First-principles data

Compound & Symmetry & System & Method & Remark & Result \\
\hline
H/Ge(001)-(2×1) & - & reaction SiHCl3(g) + H* → SiHCl2* + HCl(g) (exchange with a surface group; the two bonds swap partners) at a surface Ge atom, surface supercell of 2.56 nm² & transition-state theory on r²SCAN+rVV10 & not checked against measurements & lg(r/s⁻¹) per free surface site, gas → TS, 1 Torr, 300 °C -10.7; lg(r/s⁻¹) per free surface site, gas → TS, 1 Torr, 400 °C -8.8; lg(r/s⁻¹) per free surface site, gas → TS, 1 Torr, 500 °C -7.3; lg(k/s⁻¹), adsorbed state → TS, at 300 °C -1.8; lg(k/s⁻¹), adsorbed state → TS, at 400 °C 0.4; lg(k/s⁻¹), adsorbed state → TS, at 500 °C 2.0 \\
cubic Mo & Im$\bar{3}$m & substitutional Be impurity & RPBE on r²SCAN geometries & not checked against measurements & heat of solution of Be from bulk beryllium 0.57 eV \\
In$_2$O$_3$ in the amorphous state & - & O atom (bonded to 4 In at 2.16 to 2.24 Å), quenched, defect-free, sample ID 7 & LAK on r²SCAN geometries & such values missed their lab check; a learned potential made the glass & ¹⁷O quadrupole coupling constant (C_Q) 2.79 MHz \\
amorphous In-Ga oxide (In:Ga = 2:1) & - & O atom (neighbours Ga at 1.97 Å (which has 4 O), In at 2.17 Å (5 O), In at 2.22 Å (6 O), In at 2.24 Å (5 O); 2.65 Å from the defect) at an O vacancy (charge 0; the missing O was bonded to 4 In; nearest metals In at 1.8 Å, In at 1.9 Å, In at 2.4 Å, In at 2.5 Å and Ga at 3.5 Å), 1 eV broadening, energy scale calibrated to ZnO's measured peak & LAK with a full core hole on r²SCAN geometries & such values missed their lab check; a learned potential made the glass & onset energy of the oxygen K-edge NEXAFS spectrum at the 0.25 Mb level 532.04 eV; O K-edge XAS centroid (528–548 eV) 538.33 eV; O K-edge XANES peak energy (peak 1 of 3) 533.4 eV; O K-edge absorption peak energy (2nd of 3 peaks) 536.2 eV; energy position of peak 3 of 3 in the O K-edge absorption spectrum 538.9 eV \\
aminated monoclinic HfO$_2$(001) with 3.8 bridging NH$_2$ and 3.8 bridging OH per nm² & - & band of the symmetric N-H stretch of weakly hydrogen-bonded NH2 bonded to two Hf (2 modes per cell) at the reacting site after the step N-H* + HfCl4 → N-HfCl3* + HCl, simulation cell of 1.1 nm² & rev-vdW-DF2 & such values missed their lab check in r2SCAN+rVV10; the product may have lower forms & intensity-weighted average harmonic wavenumber 3346 cm⁻¹ \\
gaseous Te(NH2)(OtBu) & - & name: amido(tert-butoxo)tellurium & G0W0@ωB97X-D3(BJ)//ωB97X-D3(BJ) & not checked against measurements & electron binding energy of occupied level 2, numbered downward from the highest with degenerate levels taken together 9.9 eV; electron binding energy of occupied level 3, numbered downward from the highest with degenerate levels taken together 10.3 eV; electron binding energy of occupied level 4, numbered downward from the highest with degenerate levels taken together 11.2 eV; electron binding energy of occupied level 5, numbered downward from the highest with degenerate levels taken together 12.3 eV; electron binding energy of occupied level 6, numbered downward from the highest with degenerate levels taken together 12.6 eV; electron binding energy of occupied level 7, numbered downward from the highest with degenerate levels taken together 13.2 eV \\
hexagonal Ti$_3$SiC$_2$ & P6$_3$/mmc & H bound to the C vacancy & RPBE on rescaled r²SCAN geometries & not checked against measurements & log10 of the vacancy concentration per host atom required to trap 50% of the H at 100 °C -16.2; log10 of the vacancy concentration per host atom required to trap 50% of the H at 400 °C -9.1; log10 of the vacancy concentration per host atom required to trap 50% of the H at 800 °C -5.7 \\
tetragonal Ta$_2$Si & I4/mcm & freestanding [110]-oriented nanowire, 0.48 nm in diameter,, wire stoichiometry Ta$_6$Si$_4$, 10 atoms in the 1D unit cell, temperature 300 K, axial current flow & RPBE on rescaled r²SCAN geometries & not checked against measurements & ballistic conductance for a Fermi level shift of -0.2 eV 2.67 G₀; ballistic conductance for a Fermi level shift of -0.1 eV 2.21 G₀; ballistic conductance for a Fermi level shift of +0.1 eV 1.93 G₀; ballistic conductance for a Fermi level shift of +0.2 eV 2.23 G₀ \\
gas-phase protolysis SiH(N(CH3)2)3 + HBr → SiBr(N(CH3)2)3 + H2 & - & - & ωB97M-V//ωB97X-D3(BJ) & - & ratio of the Eckart tunneling-corrected to the uncorrected rate constant for the highest TS at 100 °C 1.1; ratio of the Eckart tunneling-corrected to the uncorrected rate constant for the highest TS at 200 °C 1.1; ratio of the Eckart tunneling-corrected to the uncorrected rate constant for the highest TS at 300 °C 1.1; ratio of the Eckart tunneling-corrected to the uncorrected rate constant for the highest TS at 400 °C 1 \\
gaseous Mo(PH3) & - & name: (phosphine)molybdenum & CCSD(T)//ωB97X-D3(BJ) & not checked against measurements; a species has a lower, rearranged form & EA (adiabatic, anion made up of loosely associated fragments) 0.67 eV \\
clean Si(001)-2×1, strained by +3.0% in its plane & - & reaction In (second layer) + Si (top layer) → In (top layer) + Si (second layer) (direct exchange between the top two layers; the two bonded atoms swap places directly, with no adatom or vacancy to help), 2.51 nm² cell & transition-state theory on r²SCAN+rVV10 & not checked against measurements; a bare dimer is flat rather than buckled in some state; its electronic state is in doubt; on this stretched face a flat dimer may be lower & log10[k(400 °C)/s⁻¹] 4.5; log10[k(600 °C)/s⁻¹] 6.6; log10[k(800 °C)/s⁻¹] 7.9; log10[k(1000 °C)/s⁻¹] 8.7 \\
beta-Ga2O3 & C2/m & Be on Ga's site next to C on O's site, charge +3, on the Ga site with 6 O at 1.94 to 2.07 Å and the O site with 4 Ga at 1.87 to 2.07 Å & r2SCAN & such values missed their lab check, which had only other elements & initial-state Ga 2p BE shift vs. pristine bulk (one atom at 2.9 Å from the defect center, lower-valued of 2 distinct environments there) 1.10 eV; gallium 2p initial-state chemical shift in binding energy, referenced to the perfect lattice and averaged over the 2 atoms in the higher-valued of 2 distinct sets lying 2.9 Å from the centre of the defect 1.40 eV; ΔE$_B$(Ga 2p) relative to the perfect crystal (initial state, mean of 2 atoms 3.2 Å from the defect centre) 1.43 eV; ΔE$_B$(Ga 2p) relative to the perfect crystal (initial state, mean of 2 atoms 3.7 Å from the defect centre) 1.19 eV \\